First-principles data

* rhombohedral Au1 In1 O4 Zn2 (space group #166): DFT (r2SCAN) mass of zinc liberated in step 1 relative to initial sample mass 12.9 %
* Zr3NbSe8 (space group R-3m): r2SCAN+rVV10 volume per atom 25.3 Å³/atom
* tetragonal As4 Sn3 (space group #121), spin-unpolarized: r2SCAN+rVV10 volume per atom 27.5 Å³/atom
* γ′-tetrairon mononitride(111) surface (space group #221): DFT (r2SCAN) surface energy per unit area 2.11 J/m2
* HfMn (space group Pm-3m), (110) surface: DFT (r2SCAN) surface energy per unit area 1.61 J/m2
* orthorhombic As2 Mn5 Pt1 (space group #38): r2SCAN+rVV10 volume per atom 15.6 Å³/atom
* Mn2Ga6P (space group Cmm2): DFT (r2SCAN) volume per atom 17.5 Å³/atom
* hexagonal B12 Os3 V5(10-18) surface (space group #187): DFT (r2SCAN) surface energy per unit area 3.02 J/m2
* monoclinic Cr1 Ir1 Si2 (space group #14): DFT (r2SCAN) site magnetic moment (max.) 2.11 μ_B, magnetisation μ0M 0.00 T, absolute spin polarisation at the Fermi level 0.00 %, energetic preference for ferromagnetism over the lowest-lying alternative ordering -16 meV per magnetic atom
* monoclinic Ga5 Ge2 (space group #12): PET-MAD, harmonic, on a structure that the potential relaxed and DFT didn't frequency of the softest zone-centre optic mode with a machine-learning interatomic potential (negative when imaginary) 40 cm-1, highest Γ-point phonon frequency without LO-TO splitting (machine-learning potential) 303 cm-1, phonon ω_min over cell-doubling q (ML potential, < 0 if imaginary) 33 cm-1, wavenumber of the largest imaginary mode from a machine-learned force field (written as negative, 0 if absent) 0 cm-1, highest phonon frequency from a machine-learned interatomic potential 307 cm-1, ⟨ωph⟩ (ML potential) 157 cm-1
* hexagonal C4 Re2 Sc1 W2(20-23) surface (space group #186): DFT (r2SCAN) (remark: perhaps lowered by a distortion) surface energy per unit area 2.79 J/m2
* triclinic Ba1 Ni2 O6 Ti1 (space group #2): r2SCAN+U ρ_calc 5.85 g cm⁻³, formation energy ΔEcp relative to the most competing phases 36 meV atom⁻¹, N(EF) 0.04 per eV per atom
* orthorhombic As1 Mn2 Ni2 Si1 (space group #26): DFT (r2SCAN) volume per atom 12.9 Å³/atom
* orthorhombic Cu1 Hf1 Si1 (space group #62): DFT (r2SCAN) net spin moment 0.00 μB per atom
* orthorhombic lithium nitridoferrate(III) (space group #72): DFT (r2SCAN) volume per atom 8.6 Å³/atom
* hexagonal Co3 Ga1 Ge2 V3 (space group #189): DFT (r2SCAN) shear modulus of elasticity 71 GPa, Young modulus 187 GPa